Calculated properties

According to HISS, oxygen vacancy (V_O) in the vicinity of the HfSiO4/Si(001) interface (4.4 Å into the amorphous HfSiO4 from interface 2, the lower (001) face of Si against HfSiO4, at a site bonded to 1 Hf + 2 Si) (remark: one site in one model; shallow levels aren't counted; includes a wider rearrangement of the stack) has a single stable charge state over the full range of EF in the Si gap of 0.00 e.
At the hybrid DFT (HSE06) level, Na_i near the SiO2/Si(001) interface in model 2 (0.3 Å into the amorphous SiO2 from interface 1, bonded to 5 O at charge +1) (remark: one site in one model; shallow levels aren't counted) shows a single stable charge state over the full range of EF in the Si gap of 1 e.